Simulation summary

Compound  Symmetry  Functional  Calculated band gap [eV]
monoclinic CuSi2P3  Cc  HSE  0.98